DFT results

| Compound | Symmetry | Case | Functional | Remark | Result |
|---|---|---|---|---|---|
| NbN/Al0.86Sc0.14N/NbN stack in short circuit ((0001)-oriented wurtzite film, Nb-terminated (111) electrodes) | - | t = 8 cation layers, ordered zigzag chains of minority cations, NbN (B1) strained to film, monodomain, abrupt interfaces, layers numbered along +P | r2SCAN+rVV10 | not checked against measurements | DOS at the Fermi level in cation layer 1 0.018 per eV per cation; DOS at the Fermi level in cation layer 2 0.0013 per eV per cation; DOS at the Fermi level in cation layer 3 0.00014 per eV per cation; DOS at the Fermi level in cation layer 4 2.5e-05 per eV per cation; DOS at the Fermi level in cation layer 5 5.6e-05 per eV per cation; DOS at the Fermi level in cation layer 6 0.00060 per eV per cation |
| HCOOH adsorbed on (CH3)3CN-precovered Mo(110) with 1.7 (CH3)3CN per nm² | - | lateral cell area: 1.75 nm² | rev-vdW-DF2 | - | nearest-neighbour O_ads–Mo_surf distance 2.15 angstrom; nearest-neighbour C_ads–Mo_surf distance 2.21 angstrom; largest O-C bond length inside the adsorbate 1.48 angstrom; C–H bond distance in the adsorbate 1.10 angstrom; O–H bond distance in the adsorbate 0.98 angstrom |
| amorphous ternary oxide containing gallium and zinc in a mole ratio of 1 to 2 | - | O atom (bonded to 2 Ga and 1 Zn; 1.87 Å from the defect) at interstitial H (charge -1; as a hydroxyl; nearest metals Ga at 2.3 Å, Zn at 2.4 Å, Ga at 2.6 Å, Ga at 2.7 Å and Zn at 2.8 Å) | LAK on r2SCAN geometries | such values missed their lab check; a learned potential made the glass; it may ionize in a larger cell; metals trap two of the electrons, and in HSE06 such forms are almost never as stable as charge +1 | C_Q(¹⁷O) 5.25 MHz |
| N migration toward the Al/Ru-terminated (110) face of RuAl from just beneath it | - | 1.3 N/nm², most stable site at 2.15–4.3 Å depth → most stable site at depth ≤ 2.15 Å | RPBE on rescaled rev-vdW-DF2 geometries | not checked against measurements | overall activation barrier E_a (not ZPE-corrected) 1.27 eV |
| reaction NiCp2* → Ni(cyclo[CCHCHCHCH])(Cp)* + H* on Ni/Si-terminated NiSi(111) precovered with 5.2 Cl per nm² | - | lateral cell area: 1.54 nm² | rev-vdW-DF2 | this method missed its lab check on clean surfaces' barriers; the layer rearranges into a higher form than its reference, and a lower one may exist; the search may have missed a lower arrangement of the layer; any barrier to entering the layer is left out | E_TS − E(gas-phase reactant) -0.12 eV |
| CH3CH2CH2CH2 on Rh(100) | - | - | rev-vdW-DF2 | - | adsorbate net charge from Bader charge analysis -0.07 e; work function shift on adsorption at 1 adsorbate per 1.16 nm² -0.57 eV; highest harmonic wavenumber of the adsorbate 3011 cm-1 |
| one additional Cl atom incorporated in an amorphous Ti42C17N41 matrix | - | in one cell, at the highest saddle of the easiest endless path, with nearby atoms Ti 2.21, Ti 2.30, Ti 2.33, C 2.36 Å away, without zero-point energy | PBEsol on rescaled r2SCAN geometries | not checked against measurements; a site's energy may be too low, if the glass itself settled; a most stable site has a host atom moved to another place, and a lower one may have been missed; an unconverged hop may be higher; for H in metallic glasses such barriers are mostly above the measured ones; a learned potential made the glass | diffusion energy barrier 3.95 eV |
| NbN | P-6m2, no. 187 | Au_i diffusion | DFT-r2SCAN | - | net atomic charge of Au from Bader analysis, lowest-energy state -0.82 e; m_Au, lowest-energy state 0.07 μB; defect-induced volume change upon relaxation, lowest-energy state 28.1 Å3; closest Au-N contact in the lowest-energy structure 2.05 angstrom; closest Au-Nb contact in the lowest-energy structure 2.43 angstrom |
| amorphous In-Ga-Zn oxide (In:Ga:Zn = 3:1:1) | - | In atom (bonded to 5 O at 2.11 to 2.22 Å), defect-free, quenched sample 8 | DFT-r2SCAN | such values missed their lab check, which had only other elements; a learned potential made the glass; the sign means little, as η is near 1 | ¹¹⁵In NMR quadrupolar coupling parameter C_Q -224 MHz; electric-field-gradient (EFG) asymmetry η 0.91 |
| zinc-blende SiGe | - | Cr_Si center, an ordered alloy, charge -1, spin 3/2, about C3v symmetry, nucleus: Cr with 4 Ge at 2.45 to 2.46 Å, part of the defect and with the most spin | r2SCAN on HSE06 geometries | transition-metal guests' couplings missed their lab check; may be spin-contaminated; the orbital term is left out, and may be large; in a test radical the isotropic part was over 25% off the all-electron value | isotropic component of the chromium-53 hyperfine tensor -4.33 MHz; anisotropic hyperfine constant b of ⁵³Cr (A∥ = a + 2b) -3.43 MHz |
| amorphous Ga-Zn oxide (Ga:Zn = 1:1) | - | Ga atom (bonded to 5 O; to 4 O without the defect; 2.68 Å from the defect) at an O vacancy (charge +2; the missing O was bonded to 1 Ga and 2 Zn; nearest metals Zn at 1.9 Å, Ga at 2.4 Å, Zn at 2.4 Å, Ga at 2.7 Å and Zn at 2.8 Å) | LAK on r2SCAN geometries | such values missed their lab check; a learned potential made the glass | nuclear quadrupole coupling constant C_Q of ⁷¹Ga -13.6 MHz |
| adsorbate-free As-terminated Si(001) surface with 2×1 periodicity | - | reaction In (adatom) + As (top layer) → In (top layer) + As (adatom) (an adatom's exchange into the top layer), lateral cell area of 2.36 nm² | transition-state theory on rev-vdW-DF2//r2SCAN+rVV10 | not checked against measurements; a higher saddle may lie on the way | lg(k/s⁻¹) at 400 °C 1.9; lg(k/s⁻¹) at 600 °C 4.3; lg(k/s⁻¹) at 800 °C 5.8; lg(k/s⁻¹) at 1000 °C 6.8 |
| Ru(10-10) with 4.4 F/nm² on the terrace | - | etch step *RuO + *F → RuOF(g) (the Ru is an adatom, and takes F from the terrace), A = 0.92 nm² per surface cell | RPBE//r2SCAN+rVV10 | not checked against measurements; its electronic state is in doubt; r2SCAN+rVV10's magnetism here may be an artefact; the open-shell product is less sure; the saddle may be that of another motion | overall energy barrier, desorption included (largest energy rise from any state to any later state) 4.01 eV |
| Ir(acac)(CO)2(a) → Ir(CH3C(O)CC(CH3)O)(CO)2(a) + H(a) over Ir(111) with 5.6 nm⁻² of preadsorbed NH | - | 1.61 nm² cell, acac: acetylacetonate | rev-vdW-DF2 | the layer has a lower arrangement that the search missed; the barrier may be far too high, as the path may not begin at the reactant's lowest pose; the layer rearranges into a higher form than its reference, and a lower one may exist; the search may have missed a lower arrangement of the layer | d_TS(C-H), breaking bond 1.47 angstrom; magnitude of the TS imaginary frequency with the slab atoms held fixed 656 cm-1; net QTAIM charge on the adsorbate in the transition state -0.57 e; ΔE_ZPE‡ for the forward reaction -0.18 eV |
| H loss from SiHCl3* to give SiCl3* and H* on the Si-terminated (110) facet of Mo3Si already carrying 8.9 C adatoms per nm² | - | lateral cell area: 1.35 nm² | rev-vdW-DF2 | this method missed its lab check on clean surfaces' barriers; the surface itself rearranges; may include a further rebuilding of the surface | E_a from the adsorbed reactant 0.61 eV |
| aqueous oxidation of the Si-Si bond of Si(BH3⁻)(SiH3)(OH)-SiH3 (a cluster model of silicon with boron) by peracetic acid | - | 3 additional explicit water molecules, 1 M etchant, single-step oxidation | ωB97M-V/SMD//B3LYP-D4 | this method missed its lab check | Gibbs energy of the transition state relative to the separated reactants (2 Si-O bonds form, Si-Si breaks, O-O breaks and 2 H transfers, 25 °C) 94.7 kJ/mol |
| amorphous ternary oxide containing indium and gallium in a mole ratio of 1 to 5 | - | Ga atom (bonded to 4 O; 2.69 Å from the defect) at interstitial H (charge -1; as H on metal; nearest metals In at 1.8 Å, Ga at 2.5 Å, Ga at 2.7 Å, Ga at 2.9 Å and Ga at 3.0 Å) | DFT-r2SCAN | not checked against measurements; a learned potential made the glass; usually not the lowest form at this charge; without the cell's charged background, about 0.2 eV higher per unit of positive charge; with the core hole its sign may differ | initial-state Ga 1s core-level binding energy shift relative to the Ga average in the defect-free film -0.39 eV; initial-state gallium 1s core-electron binding energy minus that of the same atom without the defect -0.11 eV |
| 4H-SiC | P63mc, no. 186 | Cl_C–Be_Si, at the h site of C and the k site of Si, spin moment 1 μB in charge state 0 and 0 μB in charge state -1 | DD-r2SCAN | depends on the cell's size; such barriers missed their lab check, and real ones can be far lower | electron capture barrier E_b (classical, CCD, initial charge state q = 0) 0.00 eV; Marcus barrier for electron capture in charge state 0 0.00 eV |
| clean GaN (10-10) | - | reaction NH3(g) → NH2* + H* (dissociative adsorption; NH2 goes to the B atom and H to the N atom) at two bonded surface atoms (bare B and bare N), lateral cell area of 1.32 nm² | transition-state theory on HSE06-D3(BJ)//r2SCAN+rVV10 | r2SCAN+rVV10 missed its lab check on barriers; a higher saddle may lie on the way | log10(rate/s⁻¹) per free site from the gas at 1 Torr, 700 °C 2.1; log10(rate/s⁻¹) per free site from the gas at 1 Torr, 900 °C 2.2; log10(rate/s⁻¹) per free site from the gas at 1 Torr, 1100 °C 2.3 |
| V_Al near the Si3N4/Al0.25Ga0.75N interface on the polar faces of Al0.25Ga0.75N | - | d = 3.9 Å from interface 2 into Al0.25Ga0.75N, (000-1) N-face of Al0.25Ga0.75N abutting Si3N4, NN: 4 N | DFT-HSE06 | one site in one model; the defect moves or rebonds away from this site; this method missed its lab check; includes rebonding | ΔQ (+3/+1) 11.5 amu^½ Å |
| amorphous ternary oxide containing indium and gallium in a mole ratio of 1 to 2 | - | O atom (neighbours Ga at 1.85 Å (which has 4 O), Ga at 1.89 Å (4 O), Ga at 2.05 Å (5 O); 2.8 Å from the defect) at an O vacancy (charge +2; the missing O was bonded to 1 In and 2 Ga; nearest metals In at 2.1 Å, Ga at 2.2 Å, Ga at 2.4 Å, Ga at 3.0 Å and Ga at 3.7 Å), spectrum broadened by 1 eV, photon energies calibrated using the experimental ZnO peak | LAK with a full core hole on r2SCAN geometries | such values missed their lab check; a learned potential made the glass; includes a lasting rearrangement of the glass | leading-edge position of the O K-edge XAS at σ_abs = 0.25 Mb 532.14 eV; centroid energy of the O K-edge absorption spectrum between 528 and 548 eV 538.89 eV; position of the 1st of 4 absorption peaks at the O K edge 534.5 eV; energy of the 2nd of 4 peaks in the O K-edge XANES 539.7 eV; O K-edge photoabsorption peak location (no. 3 of 4) 541.4 eV; energy of the 4th of 4 peaks in the oxygen K-edge X-ray absorption spectrum 547.0 eV |
| first transition state in the aqueous cleavage of the B-O bond of B(OH)2-OSi(OH)3 (a cluster model of borosilicate glass) by HF2⁻ | - | 6 further explicit waters, etchant at 1 mol/L, associative path; at this point: B-F forms | B3LYP-D4/C-PCM | - | interatomic distance r(B-O) for the bond to the departing group 1.397 angstrom; imaginary frequency (absolute value) 242 cm-1; incipient B–F bond length 1.868 angstrom; angle between the forming bond and the leaving-group bond 100 ° |
| N2H4 on fluorinated r-TiO2(110) with terminal and bridging F densities of 5.2 and 5.2 nm⁻² | - | 0.87 intact molecules per nm² | HSE06-D3//r2SCAN+rVV10 | not checked against measurements; depends on the slab's thickness; the surface is metastable, as it has a lower form | energy of adsorption, negative when adsorption is favorable -1.12 eV |
| Hf(NEtMe)4 adsorbed on fluorinated bixbyite In2O3(111), with 3.4 bridging F per nm² | - | coverage 0.56 per nm², intact | r2SCAN+rVV10 | not checked against measurements; a bond of the surface opens | energy of adsorption, negative when adsorption is favorable -2.92 eV |